When BaWC2 [Cm] is calculated with r²SCAN+rVV10, the enthalpy of formation is 0.0 eV/atom.

We ran DFT (r2SCAN) on CaTi5Ag [C2/m] and found that its enthalpy of formation is 0.0 eV/atom.

We ran DFT (r2SCAN) on ordered In0.5Ga1.5O3 [C2/c] and found that its enthalpy of formation is -2.0 eV/atom.

When PdAs2O6 [P-31m] is calculated with hybrid DFT (HSE06), the enthalpy of formation is -1.0 eV/atom.

We ran DFT (r2SCAN) on Ag2Zn2O5 [P-3m1] and found that its enthalpy of formation is -0.6 eV/atom.

When ZnGa2O2 [Pnnm] is calculated with r²SCAN+rVV10, the enthalpy of formation is -1.2 eV/atom.

We ran r²SCAN+rVV10 on RePdP2 [Pmc2_1] and found that its enthalpy of formation is -0.3 eV/atom.

When Pd5Ag2Si3 [P1] is calculated with DFT (r2SCAN), the enthalpy of formation is -0.5 eV/atom.

We ran r²SCAN+U on CoIr2O4 [Fd-3m] and found that its enthalpy of formation is -0.8 eV/atom.

We ran hybrid DFT (HSE06) on Ba3Sr6La6Al6Re4O35 [Immm] and found that its enthalpy of formation is -2.9 eV/atom.

We ran DFT (r2SCAN) on Re [R-3c] and found that its enthalpy of formation is 0.2 eV/atom.

We ran DFT (r2SCAN) on ScTi3Pd12 [Im-3m] and found that its enthalpy of formation is -0.7 eV/atom.